First-principles data

DFT-r2SCAN gives Cr(SH)S (space group Pnma) an electric field gradient (EFG) V_zz at chromium nuclei of -0.56 ×10²¹ V/m², a chromium electric field gradient (EFG) asymmetry parameter of 0.95, a magnitude of the Cr quadrupole coupling constant of 2.04 MHz, a Cr NQR frequency ν_NQR (highest line) of 1.16 MHz, an electric field gradient (EFG) V_zz at hydrogen nuclei of 1.71 ×10²¹ V/m² and a hydrogen electric field gradient (EFG) asymmetry parameter of 0.04. r²SCAN+rVV10 gives Pd4SnSb12 (space group No. 204) an electric field gradient (EFG) V_zz at palladium nuclei of -0.84 ×10²¹ V/m², a palladium electric field gradient (EFG) asymmetry parameter of 0.00, a magnitude of the Pd quadrupole coupling constant of 13.5 MHz, a Pd NQR frequency ν_NQR (highest line) of 4.04 MHz, an electric field gradient (EFG) V_zz at tin nuclei of 0.00 ×10²¹ V/m² and an electric field gradient (EFG) V_zz at antimony nuclei of -7.65 ×10²¹ V/m². DFT-r2SCAN gives Li2BeGeS4 (space group No. 82) an electric field gradient (EFG) V_zz at beryllium nuclei of 0.029 ×10²¹ V/m², a beryllium electric field gradient (EFG) asymmetry parameter of 0.00, a magnitude of the Be quadrupole coupling constant of 0.038 MHz, a Be NQR frequency ν_NQR (highest line) of 0.019 MHz, an electric field gradient (EFG) V_zz at germanium nuclei of 0.101 ×10²¹ V/m² and a germanium electric field gradient (EFG) asymmetry parameter of 0.00. DFT-r2SCAN predicts that AmNi2GeP (space group No. 107) has an electric field gradient (EFG) V_zz at nickel nuclei of -1.12 ×10²¹ V/m², a nickel electric field gradient (EFG) asymmetry parameter of 0.88, a magnitude of the Ni quadrupole coupling constant of 4.37 MHz, a Ni NQR frequency ν_NQR (highest line) of 2.45 MHz, an electric field gradient (EFG) V_zz at germanium nuclei of 10.4 ×10²¹ V/m² and a germanium electric field gradient (EFG) asymmetry parameter of 0.00.